{"compound": "gaseous IrMe3", "system": "name: trimethyliridium", "method": "ωB97M-V//ωB97X-D3(BJ)", "contribution of iridium 5d atomic orbitals to the molecular orbital holding the excess electron in the relaxed anion [%]": 65, "contribution of carbon 2p atomic orbitals to the molecular orbital holding the excess electron in the relaxed anion [%]": 24, "contribution of hydrogen 1s atomic orbitals to the molecular orbital holding the excess electron in the relaxed anion [%]": 4, "rms radius of the added electron's orbital at the anion equilibrium geometry [Å]": 1.6}
{"compound": "gaseous IrHCl2", "system": "name: dichlorohydridoiridium", "method": "ωB97M-V//ωB97X-D3(BJ)", "contribution of iridium 5d atomic orbitals to the molecular orbital holding the excess electron in the relaxed anion [%]": 76, "contribution of chlorine 3p atomic orbitals to the molecular orbital holding the excess electron in the relaxed anion [%]": 18, "contribution of iridium 6s atomic orbitals to the molecular orbital holding the excess electron in the relaxed anion [%]": 6, "rms radius of the added electron's orbital at the anion equilibrium geometry [Å]": 1.5}
{"compound": "gaseous Ir(chd)", "system": "name: (1,3-cyclohexadiene)iridium", "method": "ωB97M-V//ωB97X-D3(BJ)", "contribution of iridium 5d atomic orbitals to the molecular orbital holding the excess electron in the relaxed anion [%]": 51, "contribution of carbon 2p atomic orbitals to the molecular orbital holding the excess electron in the relaxed anion [%]": 35, "fraction of the excess-electron orbital not spanned by the occupied free-atom shells at the anion equilibrium geometry [%]": 12, "rms radius of the added electron's orbital at the anion equilibrium geometry [Å]": 1.9}
{"compound": "gaseous IrCl(CO)2", "system": "name: dicarbonylchloroiridium", "method": "ωB97M-V//ωB97X-D3(BJ)", "contribution of iridium 5d atomic orbitals to the molecular orbital holding the excess electron in the relaxed anion [%]": 38, "contribution of carbon 2p atomic orbitals to the molecular orbital holding the excess electron in the relaxed anion [%]": 20, "contribution of carbon 2s atomic orbitals to the molecular orbital holding the excess electron in the relaxed anion [%]": 15, "contribution of oxygen 2p atomic orbitals to the molecular orbital holding the excess electron in the relaxed anion [%]": 9, "contribution of chlorine 3p atomic orbitals to the molecular orbital holding the excess electron in the relaxed anion [%]": 8, "fraction of the excess-electron orbital not spanned by the occupied free-atom shells at the anion equilibrium geometry [%]": 9}
{"compound": "gaseous Ir(CO)(N2)", "system": "name: carbonyl(dinitrogen)iridium", "method": "ωB97M-V//ωB97X-D3(BJ)", "contribution of iridium 5d atomic orbitals to the molecular orbital holding the excess electron in the relaxed anion [%]": 90, "contribution of iridium 6s atomic orbitals to the molecular orbital holding the excess electron in the relaxed anion [%]": 4, "rms radius of the added electron's orbital at the anion equilibrium geometry [Å]": 1.3}
{"compound": "gaseous IrOF", "system": "name: fluorooxoiridium", "method": "ωB97M-V//ωB97X-D3(BJ)", "contribution of iridium 5d atomic orbitals to the molecular orbital holding the excess electron in the relaxed anion [%]": 62, "contribution of oxygen 2p atomic orbitals to the molecular orbital holding the excess electron in the relaxed anion [%]": 29, "contribution of fluorine 2p atomic orbitals to the molecular orbital holding the excess electron in the relaxed anion [%]": 6, "rms radius of the added electron's orbital at the anion equilibrium geometry [Å]": 1.4}
{"compound": "gaseous Ir(NH2)", "system": "name: amidoiridium", "method": "ωB97M-V//ωB97X-D3(BJ)", "contribution of iridium 5d atomic orbitals to the molecular orbital holding the excess electron in the relaxed anion [%]": 81, "contribution of nitrogen 2p atomic orbitals to the molecular orbital holding the excess electron in the relaxed anion [%]": 10, "fraction of the excess-electron orbital not spanned by the occupied free-atom shells at the anion equilibrium geometry [%]": 4, "rms radius of the added electron's orbital at the anion equilibrium geometry [Å]": 1.4}